First-principles data

| compound | system | theory | remark | stable charge with the Fermi level at the VBM of β-Ga2O3 [e] | most stable charge state q with Fermi level at the conduction-band minimum of β-Ga2O3 [e] |
|---|---|---|---|---|---|
| interstitial H near the interface of amorphous SiO2 on β-Ga2O3(010) | 0.6 Å into the amorphous SiO2 from interface 2, bonded to 1 O at charge +1, bonded to 1 Ga at charge -1 | HISS | one site in one model; shallow levels aren't counted | 1 | -1 |
| W on Ga's site near the interface of amorphous Al2O3 on β-Ga2O3(-201) | 7.0 Å from interface 1 on the β-Ga2O3 side | DFT-HSE06 | one site in one model; shallow levels aren't counted | 3 | 0.00 |